{"formula": "surface-bound MoO2 on (10-11)-oriented hexagonal MoSi2 with silicon termination", "xc": "r2SCAN+rVV10//rev-vdW-DF2", "remark": "the same calculation in rev-vdW-DF2 missed its lab check on binding energies", "ΔG of adsorption at 200 °C and a pressure of 10 Pa, harmonic adsorbate model [eV]": -4.72, "ΔG of adsorption at 300 °C and a pressure of 10 Pa, harmonic adsorbate model [eV]": -4.42, "ΔG of adsorption at 400 °C and a pressure of 10 Pa, harmonic adsorbate model [eV]": -4.13}
{"formula": "isolated neutral Cl–Sr diatomic system", "case": "lowest electronic state found, classical scattering, repulsive part of the potential, vs. center-of-mass energy", "xc": "scalar-relativistic CCSD(T)", "remark": "not checked against measurements", "σMT(E = 100 eV) [Å²]": 4.30, "σMT(E = 300 eV) [Å²]": 2.49, "σMT(E = 1000 eV) [Å²]": 1.18, "σMT(E = 3000 eV) [Å²]": 0.562}
{"formula": "gas-phase dissociative ionization e⁻ + Ru(Me-amd)2(CO)2 → Ru(Me-amd)(CO)2 + Me-amd⁺ (rearranged) + 2 e⁻", "case": "Me-amd: N,N'-dimethylacetamidinato", "xc": "B2GP-PLYP-D3(BJ)//ωB97X-D3(BJ)", "remark": "not checked against measurements", "thermochemical threshold at 0 K [eV]": 11.40}
{"formula": "aqueous [Pb(NH2OH)2(H2O)3]²⁺ ion", "case": "roughly square pyramidal, singlet, ligand bound by 1 O on N and 1 amine N, protonated at O on N and amine N; ligand, in any protonation state: hydroxylamine", "xc": "ωB97M-V/SMD//B3LYP-D4 with no outer waters", "intrinsic atomic orbital (IAO) charge of the Pb atom [e]": 1.30, "average IAO charge per NH2OH ligand [e]": 0.18, "mean IAO fragment charge per aquo ligand [e]": 0.12, "IAO partial charge of the most positively charged hydrogen atom [e]": 0.428}
{"formula": "bare NbN(100)", "case": "recoil ejection of N from the surface, kick along the outward normal to the N atom, which has 5 N-Nb bonds to the surface and is outermost, 0.78 nm² cell at 0 K, one trajectory after a recoil of 7.93 eV", "xc": "r2SCAN molecular dynamics", "strongest attractive force pulling the nitrogen atom back towards the surface [eV/Å]": 4.78, "upward displacement of the N atom at maximum force [Å]": 1.42, "exit angle relative to the surface normal as the nitrogen breaks free [°]": 0, "in-plane Ek of the N recoil as it escapes the surface [eV]": 0.00, "total kinetic energy of the slab atoms at the moment the N comes clear [eV]": 0.09, "max atomic displacement (slab atoms, at the time of N escape) [Å]": 0.16}
{"formula": "C", "sg": "Fd-3m, No. 227", "case": "C_i-C_i complex, charge +1, C2h symmetry, local vibrational mode: the 5th highest of 5 found about its light atoms", "xc": "DFT-r2SCAN", "remark": "the defect has a further local mode, which wasn't calculated", "max. E_kin(atom)/E_kin(mode) among the 4 C atoms at 1.33 Å from the defect C": 0.12, "2nd largest fractional contribution to the kinetic energy of the mode among the 4 carbon atoms 1.33 Å from the defect's carbon atom": 0.12, "mode kinetic energy fraction on the 3rd largest contributor of the 4 C neighbours 1.33 Å from the defect's C": 0.12, "fraction of the mode's kinetic energy on one C atom 1.33 Å from the defect C (4th largest among 4 such atoms)": 0.12, "fractional contribution of one of the defect's two carbon atoms to the kinetic energy of the mode": 0.10, "fractional contribution to the mode's kinetic energy from the defect's other carbon atom": 0.10}
{"formula": "h-BN", "case": "Cl_N center", "xc": "DFT-HSE06", "remark": "the host's gap may be too narrow", "(2-/0) level relative to the valence band maximum [eV]": 4.98, "(2-/0) level's depth below the conduction band minimum [eV]": 0.53}
{"formula": "gas-phase reaction In(NMe2)(OH)2 → In(OH)2 + NMe2", "xc": "ωB97M-V//PBE0-D3(BJ)", "remark": "not checked against measurements", "bond dissociation enthalpy at 298 K [kJ/mol]": 222.8, "ΔG_rxn at 298 K and 1 bar [kJ/mol]": 171, "ΔG_rxn at 500 K and 1 bar [kJ/mol]": 134, "ΔG_rxn at 700 K and 1 bar [kJ/mol]": 98}
{"formula": "clean α-Al2O3(0001)", "case": "F atom (bonded to W; one of 4 alike) of intact adsorbed WF6, coverage 0.73 × 10¹⁴ cm⁻²", "xc": "r2SCAN ΔSCF on r2SCAN+rVV10 geometries", "remark": "not checked against measurements; partly dissociated, with a bond stretched by over 18%; at best metastable, as a reacted form is lower; a bond of the surface opens", "F 1s initial-state shift vs. W-bound F in WF6(g) [eV]": -1.57}
{"formula": "organosilicate glass (SiCOH) with one methyl group to three Si (modelled as Si30C10O55H30)", "case": "one CO2 molecule, at one cell's lowest site, centred 2.32 Å from the nearest atom of the undisturbed glass, closest contact O to H 2.48 Å", "xc": "r2SCAN on r2SCAN+rVV10 geometries", "remark": "not checked against measurements; the glass is a bond-switching model", "dissolution energy (referenced to the free gas, negative if favorable) [eV]": -0.16}
{"formula": "gas-phase reaction MnCp(CO)2(thf) → MnCp(CO)2 + THF", "case": "thf: tetrahydrofuran", "xc": "r2SCAN-D4//PBE0-D3(BJ)", "remark": "this method missed its lab check; a ground state's spin is unsure", "bond dissociation enthalpy at 298 K [kJ/mol]": 91.8}
{"formula": "gaseous POCl3", "case": "name: phosphoryl chloride", "xc": "ωB97M-V//ωB97X-D3(BJ)", "contribution of chlorine 3p atomic orbitals to the molecular orbital holding the excess electron in the relaxed anion [%]": 52, "contribution of phosphorus 3s atomic orbitals to the molecular orbital holding the excess electron in the relaxed anion [%]": 24, "contribution of phosphorus 3p atomic orbitals to the molecular orbital holding the excess electron in the relaxed anion [%]": 13, "contribution of oxygen 2p atomic orbitals to the molecular orbital holding the excess electron in the relaxed anion [%]": 6, "excess-electron orbital RMS radius (optimised anion) [Å]": 2.2}
{"formula": "gas-phase reaction NbCl5(py) → NbCl5 + pyridine", "case": "py: pyridine", "xc": "PBE0-D3(BJ)", "remark": "not checked against measurements", "bond dissociation enthalpy at 298 K [kJ/mol]": 106.6, "ΔS_rxn at 298 K and 1 bar [J/(mol K)]": 171}
{"formula": "Er-doped layered hexagonal GaN (33.3% of cation sites, layers held flat)", "case": "unstressed, disorder represented by a single Ga32Er16N48 quasirandom cell", "xc": "DFT-PBEsol", "remark": "not checked against measurements", "unit-cell parameter a [Å]": 3.532, "cell parameter c [Å]": 4.738}
{"formula": "loss of one H atom from adsorbed CH3CH(CH3)NC(CH3)NC(CH3)CH3 to the Al/Ni-terminated NiAl(110) surface, leaving CH3CH(CH3)NC(CH3)NC(CH2)CH3* and H*", "xc": "optB88-vdW//rev-vdW-DF2", "remark": "the same calculation in rev-vdW-DF2 missed its lab check", "forward barrier Ea,fwd, referenced to the adsorbed reactant [eV]": 0.86, "transition-state energy referenced to the vapor-phase reactant [eV]": -0.88}
{"formula": "gas-phase reaction GaMe2(OiPr) → GaMe2(OH) + propene", "xc": "CCSD(T)//PBE0-D3(BJ)", "remark": "not checked against measurements", "HTS − H_reactants at 298 K, single step [kJ/mol]": 262.6}
{"formula": "the reaction Co(tmeda)Cl2(g) + 3 SiH4(g) → CoSi2(s) + tmeda(g) + SiCl2(g) + 6 H2(g)", "case": "tmeda: tetramethylethylenediamine", "xc": "RPBE//rev-vdW-DF2", "remark": "this method missed its lab check, putting depositions too far uphill", "ZPE-uncorrected reaction energy (electronic energies only) [eV]": -0.84, "free energy of reaction, ΔGr, at 200 °C and a partial pressure of 1 bar for each gas [eV]": -3.31, "free energy of reaction, ΔGr, at 300 °C and a partial pressure of 1 bar for each gas [eV]": -3.76, "free energy of reaction, ΔGr, at 400 °C and a partial pressure of 1 bar for each gas [eV]": -4.22}
{"formula": "unsupported 8-cation-layer (011) slab cleaved from ferroelectric o-ZrO2 (Pca21)", "case": "top and bottom surfaces each with 3 adsorbed NH3 per 38 Å² cell, polar direction c", "xc": "LDA on r2SCAN+rVV10 geometries", "remark": "not checked against measurements; includes the effect of the field from its faces' net charge; it may have no barrier to the lower form; rough, as the bare film leaves this phase; only metastable", "[E(slab + n NH3) − E(bare slab) − n E(NH3)]/n [eV]": -1.002}
{"formula": "interstitial oxygen near the interface between amorphous HfO2 and the underlying amorphous InGaZnO4", "case": "0.5 Å into the amorphous HfO2 from interface 1, bonded to 1 Hf + 1 O + 1 Zn at charge 0, bonded to 1 Hf + 1 In + 1 Zn at charge -2", "xc": "DFT-HSE06", "remark": "one site in one model; its depth differs with its charge; this method missed its lab check", "a_iso (17O, atom with the most spin, q = -1) [MHz]": -56.9}
{"formula": "clean Si0.75Ge0.25(001)-(2×1) strained to Si (−1.0%)", "case": "reaction AsH3(g) → AsH2* + H* (dissociative adsorption; AsH2 goes to the Si atom and H to the Ge atom) at the two atoms of one dimer (bare Si and bare Ge), surface supercell of 2.36 nm²", "xc": "transition-state theory on r2SCAN+rVV10", "remark": "this method missed its lab check on barriers; one random arrangement of the alloy", "log10 k (s⁻¹) for barrier crossing from the adsorbed state, 800 °C": 9.6, "log10 k (s⁻¹) for barrier crossing from the adsorbed state, 1000 °C": 10.1}
{"formula": "isolated neutral C–Nb diatomic system", "case": "zero of energy at infinitely separated atoms, lowest electronic state obtained", "xc": "scalar-relativistic PBE0", "remark": "not checked against measurements", "interaction energy at a separation of 0.4 Å [eV]": 991.1, "interaction energy at a separation of 0.45 Å [eV]": 716.7, "interaction energy at a separation of 0.5 Å [eV]": 531.5, "interaction energy at a separation of 0.6 Å [eV]": 307.2, "interaction energy at a separation of 0.7 Å [eV]": 180.2, "interaction energy at a separation of 0.8 Å [eV]": 104.5}
{"formula": "amorphous In2O3", "case": "In atom (bonded to 5 O at 2.04 to 2.36 Å), non-defective cell, melt-quench realization 3", "xc": "HSE06 on r2SCAN geometries", "remark": "such values missed their lab check, which had only other elements; a learned potential made the glass", "¹¹⁵In NQCC (C_Q) [MHz]": 90}
{"formula": "a-Al2O3 between tungsten (110) contacts", "case": "mean line of the regular Al atoms 3 to 5.5 Å from the metal in the amorphous Al2O3 in a stack", "xc": "PBEsol ΔSCF on r2SCAN geometries", "remark": "one small model of the interface; the stack has a lower, rebuilt form; the oxide's binding energies are probably too high", "Fermi-level-referenced Al 2p binding energy (calibrated with one measured line) [eV]": 75.40}
{"formula": "wurtzite GaN co-doped with Mg (8.33% of cation sites) and Zr (8.33% of cation sites)", "case": "unstressed, disorder represented by a single Ga40Mg4Zr4N48 quasirandom cell", "xc": "r2SCAN+rVV10", "remark": "not checked against measurements", "c-axis longitudinal speed of sound under open-circuit conditions [km s⁻¹]": 7.63}